Simulation summary

[PBE] B-type CoSi2/Si (1/3 B in plane 2, doping 2.5 × 10²⁰ cm⁻³): interfacial work of separation = 2.65 J/m2, penetration of EF into the bands of the slab = 0.071 eV, log10 specific contact resistivity, p-type = -9.16 Ω cm²